Calculated properties

## SrSnAs (space group P4/nmm, no. 129)
r²SCAN+rVV10 results
imaginary part of the dielectric constant due to interband transitions at 3 eV: 9.0
imaginary part of the dielectric constant due to interband transitions at 5 eV: 9.1

## MgRhPt2 (space group Cmmm)
r²SCAN results
imaginary part of the dielectric constant due to interband transitions at 0.5 eV: 85
imaginary part of the dielectric constant due to interband transitions at 0.75 eV: 51
imaginary part of the dielectric constant due to interband transitions at 1 eV: 43
imaginary part of the dielectric constant due to interband transitions at 1.25 eV: 30
imaginary part of the dielectric constant due to interband transitions at 1.5 eV: 23
imaginary part of the dielectric constant due to interband transitions at 2 eV: 16

## Pd6GeSb2 (space group P-62m, no. 189)
r²SCAN results
imaginary part of the dielectric constant due to interband transitions at 0.5 eV: 31
imaginary part of the dielectric constant due to interband transitions at 0.75 eV: 45
imaginary part of the dielectric constant due to interband transitions at 1 eV: 31
imaginary part of the dielectric constant due to interband transitions at 1.25 eV: 23
imaginary part of the dielectric constant due to interband transitions at 1.5 eV: 22
imaginary part of the dielectric constant due to interband transitions at 2 eV: 26

## Ni3Zn2Si (space group Cmmm, no. 65)
r²SCAN results
imaginary part of the dielectric constant due to interband transitions at 0.5 eV: 66
imaginary part of the dielectric constant due to interband transitions at 0.75 eV: 22
imaginary part of the dielectric constant due to interband transitions at 1 eV: 11
imaginary part of the dielectric constant due to interband transitions at 1.25 eV: 9.0
imaginary part of the dielectric constant due to interband transitions at 1.5 eV: 9.3
imaginary part of the dielectric constant due to interband transitions at 2 eV: 9.5

## LaNi3Cu9 (space group C2/m)
r²SCAN results
imaginary part of the dielectric constant due to interband transitions at 3 eV: 12
imaginary part of the dielectric constant due to interband transitions at 5 eV: 6.1

## SrCaPtAu (space group F-43m, no. 216)
r²SCAN results
imaginary part of the dielectric constant due to interband transitions at 0.5 eV: 1.6
imaginary part of the dielectric constant due to interband transitions at 0.75 eV: 0.87
imaginary part of the dielectric constant due to interband transitions at 1 eV: 1.8
imaginary part of the dielectric constant due to interband transitions at 1.25 eV: 3.3
imaginary part of the dielectric constant due to interband transitions at 1.5 eV: 6.9
imaginary part of the dielectric constant due to interband transitions at 2 eV: 21

## HfPdPtCu (space group I-4m2, no. 119)
r²SCAN results
imaginary part of the dielectric constant due to interband transitions at 3 eV: 18
imaginary part of the dielectric constant due to interband transitions at 5 eV: 10

## MnFe (space group Pmmn, no. 59)
r²SCAN results
imaginary part of the dielectric constant due to interband transitions at 3 eV: 20
imaginary part of the dielectric constant due to interband transitions at 5 eV: 8.9

## LaAg2GeSi (space group I4mm)
r²SCAN results
imaginary part of the dielectric constant due to interband transitions at 3 eV: 14
imaginary part of the dielectric constant due to interband transitions at 5 eV: 8.3

## MgAg2Au9 (space group P4/mmm, no. 123)
r²SCAN results
imaginary part of the dielectric constant due to interband transitions at 0.5 eV: 88
imaginary part of the dielectric constant due to interband transitions at 0.75 eV: 27
imaginary part of the dielectric constant due to interband transitions at 1 eV: 11
imaginary part of the dielectric constant due to interband transitions at 1.25 eV: 6.9
imaginary part of the dielectric constant due to interband transitions at 1.5 eV: 4.6
imaginary part of the dielectric constant due to interband transitions at 2 eV: 2.5

## BaAu2Zn2In (space group P-3m1, no. 164)
r²SCAN results
imaginary part of the dielectric constant due to interband transitions at 0.5 eV: 41
imaginary part of the dielectric constant due to interband transitions at 0.75 eV: 22
imaginary part of the dielectric constant due to interband transitions at 1 eV: 21
imaginary part of the dielectric constant due to interband transitions at 1.25 eV: 20
imaginary part of the dielectric constant due to interband transitions at 1.5 eV: 16
imaginary part of the dielectric constant due to interband transitions at 2 eV: 19

## TaTeSe (space group P2_1/m, no. 11)
r²SCAN+rVV10 results
imaginary part of the dielectric constant due to interband transitions at 3 eV: 4.8
imaginary part of the dielectric constant due to interband transitions at 5 eV: 10

## La4SiSbS2 (space group P2/m, no. 10)
r²SCAN+rVV10 results
imaginary part of the dielectric constant due to interband transitions at 3 eV: 7.7
imaginary part of the dielectric constant due to interband transitions at 5 eV: 6.8

## YZnGa (space group Imm2, no. 44)
r²SCAN results
imaginary part of the dielectric constant due to interband transitions at 3 eV: 11
imaginary part of the dielectric constant due to interband transitions at 5 eV: 10

## La3Ir2In3 (space group P-62m)
r²SCAN results
imaginary part of the dielectric constant due to interband transitions at 0.5 eV: 100
imaginary part of the dielectric constant due to interband transitions at 0.75 eV: 66
imaginary part of the dielectric constant due to interband transitions at 1 eV: 30
imaginary part of the dielectric constant due to interband transitions at 1.25 eV: 23
imaginary part of the dielectric constant due to interband transitions at 1.5 eV: 27
imaginary part of the dielectric constant due to interband transitions at 2 eV: 21

## CaYCu (space group I4mm, no. 107)
r²SCAN results
imaginary part of the dielectric constant due to interband transitions at 0.5 eV: 47
imaginary part of the dielectric constant due to interband transitions at 0.75 eV: 30
imaginary part of the dielectric constant due to interband transitions at 1 eV: 27
imaginary part of the dielectric constant due to interband transitions at 1.25 eV: 25
imaginary part of the dielectric constant due to interband transitions at 1.5 eV: 18
imaginary part of the dielectric constant due to interband transitions at 2 eV: 11